Computed values

Sc2Se3 (space group Fddd) by r2SCAN with spin–orbit coupling → valence split off energy 0.44 eV, valence spin splitting 0.00 meV, valence spin splitting coefficient α 0.00 eV Å, conduction spin splitting 0.00 meV, conduction spin splitting coefficient α 0.00 eV Å
Ag2Se2Sr (space group #164) by r2SCAN with spin–orbit coupling → valence split off energy 0.22 eV, valence spin splitting 0.00 meV, valence spin splitting coefficient α 0.00 eV Å, conduction spin splitting 0.00 meV, conduction spin splitting coefficient α 0.00 eV Å
C20H20N10NiO2S4 (space group #2) by r2SCAN with spin–orbit coupling → valence split off energy 0.15 eV, valence spin splitting 0.00 meV, valence spin splitting coefficient α 0.00 eV Å, conduction spin splitting 0.00 meV, conduction spin splitting coefficient α 0.00 eV Å
CuAlTeSe (space group Cc) by r2SCAN with spin–orbit coupling → valence split off energy 0.28 eV, valence spin splitting 2 meV, valence spin splitting coefficient α 0.20 eV Å, conduction spin splitting 1 meV, conduction spin splitting coefficient α 0.23 eV Å
As4GeSiZn2 (space group #82) by r2SCAN with spin–orbit coupling → valence split off energy 0.29 eV, valence spin splitting 2 meV, valence spin splitting coefficient α 0.19 eV Å, conduction spin splitting 1 meV, conduction spin splitting coefficient α 0.09 eV Å
CdHSbSr (space group #156) by r2SCAN with spin–orbit coupling → valence split off energy 0.51 eV, valence spin splitting 0.00 meV, conduction spin splitting 19 meV
Cd4Se3Te (space group #215) by r2SCAN with spin–orbit coupling → valence split off energy 0.50 eV, valence spin splitting 0.00 meV, conduction spin splitting 0.00 meV
F6GaY (space group #225) by r2SCAN with spin–orbit coupling → valence split off energy 0.033 eV, valence spin splitting 0.00 meV, valence spin splitting coefficient α 0.00 eV Å, conduction spin splitting 0.00 meV, conduction spin splitting coefficient α 0.00 eV Å
F6IrK2Na (space group #87) by r2SCAN with spin–orbit coupling → valence split off energy 0.75 eV, valence spin splitting 0.00 meV, valence spin splitting coefficient α 0.00 eV Å, conduction spin splitting 0.00 meV, conduction spin splitting coefficient α 0.00 eV Å
BeZnSn2As4 (space group I-4) by r2SCAN with spin–orbit coupling → valence split off energy 0.32 eV, valence spin splitting 0.00 meV, valence spin splitting coefficient α 0.13 eV Å, conduction spin splitting 0.00 meV, conduction spin splitting coefficient α 0.16 eV Å
elpasolite F6GaKRb2 by r2SCAN with spin–orbit coupling → valence split off energy 0.032 eV, valence spin splitting 0.00 meV, valence spin splitting coefficient α 0.00 eV Å, conduction spin splitting 0.00 meV, conduction spin splitting coefficient α 0.00 eV Å
IrSnTcTi (space group #216) by r2SCAN with spin–orbit coupling → valence split off energy 0.009 eV, valence spin splitting 15 meV, conduction spin splitting 0.00 meV
LiCdInSe3 (space group Cm) by r2SCAN with spin–orbit coupling → valence split off energy 0.37 eV, valence spin splitting 0.00 meV, valence spin splitting coefficient α 0.11 eV Å, conduction spin splitting 0.00 meV
Zn4OS3 (space group P-43m) by r2SCAN with spin–orbit coupling → valence split off energy 0.040 eV, valence spin splitting 0.00 meV, conduction spin splitting 0.00 meV
Li2Sr2AsP (space group P-6m2) by r2SCAN with spin–orbit coupling → valence split off energy 0.18 eV, valence spin splitting 0.00 meV, conduction spin splitting 0.00 meV
FrMg4Sb3 (space group #123) by r2SCAN with spin–orbit coupling → valence split off energy 0.67 eV, valence spin splitting 0.00 meV, valence spin splitting coefficient α 0.00 eV Å, conduction spin splitting 0.00 meV, conduction spin splitting coefficient α 0.00 eV Å
AsPSr2Zn (space group #36) by r2SCAN with spin–orbit coupling → valence split off energy 0.13 eV, valence spin splitting 0.00 meV, valence spin splitting coefficient α 0.07 eV Å, conduction spin splitting 0.00 meV
GeHgLi2Se4 (space group #121) by r2SCAN with spin–orbit coupling → valence split off energy 0.36 eV, valence spin splitting 5 meV, valence spin splitting coefficient α 0.24 eV Å, conduction spin splitting 0.00 meV
K2HfWO6 (space group Fm-3m) by r2SCAN with spin–orbit coupling → valence split off energy 0.018 eV, valence spin splitting 0.00 meV, valence spin splitting coefficient α 0.00 eV Å, conduction split off energy 0.45 eV, conduction spin splitting 0.00 meV
IrNaO6Rb2 (space group #225) by r2SCAN with spin–orbit coupling → valence split off energy 0.019 eV, valence spin splitting 0.00 meV, valence spin splitting coefficient α 0.00 eV Å, conduction spin splitting 0.00 meV, conduction spin splitting coefficient α 0.00 eV Å
CaO6Ra2Se (space group #225) by r2SCAN with spin–orbit coupling → valence split off energy 0.018 eV, valence spin splitting 0.00 meV, valence spin splitting coefficient α 0.00 eV Å, conduction spin splitting 0.00 meV, conduction spin splitting coefficient α 0.00 eV Å
F6IrLiSr (space group #149) by r2SCAN with spin–orbit coupling → valence split off energy 0.76 eV, valence spin splitting 14 meV, valence spin splitting coefficient α 0.07 eV Å, conduction spin splitting 51 meV
Ag2SO4 (disilver sulfate) (space group #227) by r2SCAN with spin–orbit coupling → valence split off energy 0.084 eV, valence spin splitting 0.00 meV, valence spin splitting coefficient α 0.00 eV Å, conduction spin splitting 0.00 meV, conduction spin splitting coefficient α 0.00 eV Å
As5Ca8I (space group #82) by r2SCAN with spin–orbit coupling → valence split off energy 0.26 eV, valence spin splitting 0.00 meV, conduction spin splitting 2 meV
K2LaS4Y (space group #10) by r2SCAN with spin–orbit coupling → valence split off energy 0.11 eV, valence spin splitting 0.00 meV, valence spin splitting coefficient α 0.00 eV Å, conduction spin splitting 0.00 meV, conduction spin splitting coefficient α 0.00 eV Å
As3Mg2PSi2 (space group #5) by r2SCAN with spin–orbit coupling → valence split off energy 0.23 eV, valence spin splitting 4 meV, valence spin splitting coefficient α 0.16 eV Å, conduction spin splitting 0.00 meV
CaMgS8Sc4 (space group #160) by r2SCAN with spin–orbit coupling → valence split off energy 0.072 eV, valence spin splitting 0.00 meV, conduction spin splitting 0.00 meV
RhSbF6 (space group Fm-3m) by r2SCAN with spin–orbit coupling → valence split off energy 0.23 eV, valence spin splitting 0.00 meV, valence spin splitting coefficient α 0.00 eV Å, conduction spin splitting 0.00 meV, conduction spin splitting coefficient α 0.00 eV Å
Sr2CaSe3 (space group P-3m1) by r2SCAN with spin–orbit coupling → valence split off energy 0.40 eV, valence spin splitting 0.00 meV, valence spin splitting coefficient α 0.00 eV Å, conduction spin splitting 0.00 meV, conduction spin splitting coefficient α 0.00 eV Å
Cu4IBr2Cl (space group I-42m) by r2SCAN with spin–orbit coupling → valence split off energy 0.092 eV, valence spin splitting 0.00 meV, conduction spin splitting 0.00 meV
LaScF6 (space group Fm-3m) by r2SCAN with spin–orbit coupling → valence split off energy 0.031 eV, valence spin splitting 0.00 meV, valence spin splitting coefficient α 0.00 eV Å, conduction spin splitting 0.00 meV, conduction spin splitting coefficient α 0.00 eV Å
Br6SeTl2 (space group #87) by r2SCAN with spin–orbit coupling → valence split off energy 0.26 eV, valence spin splitting 0.00 meV, valence spin splitting coefficient α 0.00 eV Å, conduction spin splitting 0.00 meV, conduction spin splitting coefficient α 0.00 eV Å